Calculated properties

* tetragonal TiSrO3, V_Sr, charge -1, spin 1/2, about C1 symmetry, nucleus: Sr with 12 O at 2.62 to 2.87 Å, 2.72 Å from the atom with the most spin: HSE06 (remark: this charge is never the stable one; some of the distortion may be the host's own; the isotropic part lacks core polarization) isotropic hyperfine interaction constant A_iso for ⁸⁷Sr 1.84 MHz, axial part (A∥ − A_iso)/2 of the ⁸⁷Sr hyperfine interaction -0.01 MHz